Computed values

We ran DFT-r2SCAN on low-density a-InGaZnO4 (5.24 g/cm³) with interstitial Cl (charge -1, as a chloride ion, with Cl bonded to Zn at 2.47 Å, In at 2.64 Å, In at 2.71 Å) (remark: a learned potential made the glass) and found that its harmonic frequency of the defect's highest localized mode with the host clamped is 248 cm-1 and its net Bader charge of that chlorine atom is -0.67 e.